First-principles data

Formula; Symmetry; Case; Theory; Remark; Core-level Zn 2p binding-energy shift (relative to the perfect crystal) [eV]
indium gallium zinc oxide; P2/m, #10; missing oxygen atom next to a missing gallium atom (v_O–v_Ga), Ga and Zn ordered in rows, charge -1, on the O site with 2 Ga at 1.88 to 2.15 Å and 2 Zn at 1.97 Å, atom: Zn with 4 O at 1.92 to 2.12 Å, 2.2 Å from the defect; PBEsol ΔSCF on r2SCAN geometries; such values missed their lab check, which had only other elements; 0.61